Calculated properties

r²SCAN run on Sc3CrC4 [Immm] finished: E_f = -0.55 eV/atom
r²SCAN run on Zr4MoZn3 [P4/mmm] finished: E_f = -0.26 eV/atom
r2SCAN+rVV10 run on NiGa2 [I4/mmm] finished: E_f = -0.34 eV/atom
r²SCAN run on TiHg [P4/mmm] finished: E_f = -0.12 eV/atom
r2SCAN+rVV10 run on K2NaAlAs2 [Ibam] finished: E_f = -0.73 eV/atom
r²SCAN run on A-site-ordered perovskite CaMn3V4O12 finished: E_f = -2.57 eV/atom
r²SCAN run on HfPtGa [P-62c] finished: E_f = -1.04 eV/atom
r²SCAN run on Ta4NiGa [P4/mcc] finished: E_f = -0.29 eV/atom
r²SCAN run on ordered CdGe0.5Si0.5P2 [I-4] finished: E_f = -0.23 eV/atom
r2SCAN+rVV10 run on Cu2HgGeSe3S [Cm] finished: E_f = -0.31 eV/atom
r²SCAN run on Hf2ZrC2 [R-3m] finished: E_f = -0.87 eV/atom
r²SCAN run on Mn5Ga8 [R3m] finished: E_f = -0.09 eV/atom
r²SCAN run on BaAu5 [P6/mmm] finished: E_f = -0.49 eV/atom
r²SCAN run on LaTh2Si6 [P6/mmm] finished: E_f = -0.64 eV/atom
r²SCAN run on Mn5Fe5Si6 [Amm2] finished: E_f = -0.34 eV/atom
r2SCAN+rVV10 run on Ca2CdAs2 [Cm] finished: E_f = -1.12 eV/atom
r²SCAN run on Rb2LiAlF6 [Fm-3m] finished: E_f = -3.45 eV/atom
r²SCAN run on Ti5NbC3 [C2/m] finished: E_f = -0.70 eV/atom
r²SCAN run on LiSrAsO4 [P61] finished: E_f = -2.34 eV/atom
r²SCAN run on CdZnMnTe3 [Imm2] finished: E_f = -0.57 eV/atom
r2SCAN+rVV10 run on Pb5Bi2S8 [P-3m1] finished: E_f = -0.58 eV/atom
r²SCAN run on PtAg8 [I4/mmm] finished: E_f = -0.01 eV/atom
r²SCAN run on TiGeO4 [P-421m] finished: E_f = -2.52 eV/atom
r²SCAN run on rock-salt yttrium monoarsenide finished: E_f = -1.82 eV/atom; vs expt.: formation enthalpy = -1.68 eV/atom (NaCl structure)